Within PBEsol, Rb2ZrF6 (space group P-3m1) (remark: without LO-TO splitting) is found to have a highest Γ-point phonon frequency of 569 cm^-1.